Within VASP (PBEsol with hybrid band edges), Al-doped 4H-SiC (N_Al = 10^19.2 cm⁻³, T_growth = 1800 °C, anion share = 1) is found to have a log10 of the holes per cm³ of 16.81, an acceptor level of 0.354 eV, a log10 of the compensating charge per cm³ of 15.77 and a supersaturation of -0.429 eV.